α-quartz silicon dioxide (P3_221), defect pair of a substitutional As impurity at the Si site and a vacancy on the O sublattice (As_Si–V_O), charge 0, spin 1/2, about C1 symmetry, nucleus: O with 2 Si at 1.62 to 1.63 Å, 1.63 Å from the atom with the most spin | DD-PBE0 on HSE06 geometries | isotropic ¹⁷O HFCC -71.5 MHz | ¹⁷O dipolar hyperfine coupling T (A∥ = a_iso + 2T) -5.77 MHz | nuclear quadrupole coupling constant of ¹⁷O -5.63 MHz | ∫(ρ↑ − ρ↓) dV over the atom's Voronoi cell 0.040 electrons
monoclinic hafnia, defect pair of a substitutional Sn impurity at the Hf site and a vacancy on the O sublattice (Sn_Hf–V_O), charge -1, spin 1/2, on the O site with 3 Hf at a mean 2.08 Å, about C1 symmetry, nucleus: O with 3 Hf at 2.09 to 2.14 Å and 1 Sn at 2.44 Å, 2.44 Å from the atom with the most spin | PBEsol on HSE06 geometries | isotropic ¹⁷O HFCC -52.5 MHz | ¹⁷O dipolar hyperfine coupling T (A∥ = a_iso + 2T) -5.89 MHz | nuclear quadrupole coupling constant of ¹⁷O 0.34 MHz | ∫(ρ↑ − ρ↓) dV over the atom's Voronoi cell 0.054 electrons